DFT results

- AgCd5 [P4/mmm]: PET-OMAD-S (machine-learned potential) volume 20 Å³/atom
- Zn3Hg3SeTe5 [P3m1]: DFT (LDA) volume 30 Å³/atom
- Fe3Pt2Pd3 intermetallic [P-4m2]: DFT-r2SCAN volume 14 Å³/atom
- yttrium silver germanide Y2AgGe6 [Amm2]: DFT-r2SCAN volume 20 Å³/atom
- Mo2SSe3 [Pmm2]: GFN1-xTB (tight binding) (remark: doubtful: it relaxed to a cell whose proportions differ from the given one's by over 8%) volume 20 Å³/atom
- yttrium tantalum sulfide YTaS4 [P2/m]: r2SCAN+D3(BJ)+SOC volume 23 Å³/atom
- Ge7Si6C [R3m], at 4 GPa: DFT-r2SCAN volume 19 Å³/atom
- ScWRu intermetallic [Imma]: DFT-PBEsol volume 17 Å³/atom
- W3MoCu2Al10 intermetallic [P4/mmm], +1% biaxial strain in the (001) plane: DFT-r2SCAN volume 15 Å³/atom
- CdNi5 intermetallic [Cmmm]: DFT-r2SCAN (remark: doubtful) volume 12 Å³/atom
- Ni5Ag3In4 intermetallic [P3m1], +3% uniaxial strain along [11-20]: DFT-r2SCAN volume 16 Å³/atom
- strontium platinum fluoride SrPtF6 [Fm-3m], +4.5% biaxial strain in the (001) plane: DFT-HSE06 volume 22 Å³/atom
- magnesium mercury zinc sulfide Mg2Hg3ZnS6 [P3m1], at 2 GPa: DFT-PBEsol volume 23 Å³/atom
- Au2SnBi [P-6m2], P-6m2 order with 100% unlike pairs: DFT-PBEsol volume 24 Å³/atom
- Al8Ni2Rh4PtIr [Imm2]: DFT-PBEsol volume 13 Å³/atom
- calcium aluminum telluride Ca2Al2Te5 [P-3m1]: HSE06+D3 volume 33 Å³/atom
- HgAg2SiSe3Te [Cm], -0.75% biaxial strain in the (010) plane: PET-OMat-S (machine-learned potential) volume 28 Å³/atom
- TiTaRe2Mo2 intermetallic [Imm2]: DFT-r2SCAN volume 17 Å³/atom
- WMn2Ge [P4/mmm]: SevenNet-0 (machine-learned potential) (remark: doubtful: it relaxed to a cell whose proportions differ from the given one's by over 8%) volume 13 Å³/atom
- barium platinum sulfide BaPtS3 [P6_3/mmc]: DFT-r2SCAN volume 24 Å³/atom
- zinc lead tin telluride ZnPb2Sn2Te5 [R3m]: SevenNet-0 (machine-learned potential) volume 32 Å³/atom
- HfZr2Pt4Ge4 [Immm]: DFT-PBEsol volume 17 Å³/atom
- copper indium antimonide CuIn6Sb2 [P-62m], P-62m order with 50% unlike pairs: DFT-r2SCAN volume 26 Å³/atom
- Mn8Zn intermetallic [I4/mmm]: PET-OMat-S (machine-learned potential) volume 11 Å³/atom